Computed values

- B7F12Hf2N7Rb4 (space group P-3, #147): PBE0 band gap by PBE0 6.36 eV